Compound	Symmetry	Case	Functional	Work function [eV]
Nb$_2$BiS$_4$ (0001)	R$\bar{3}$m, #166	-	r²SCAN+rVV10	6.01
Hf6Ta3Sn4C6	P63/mmc	(0001) surface	DFT-r2SCAN	5.06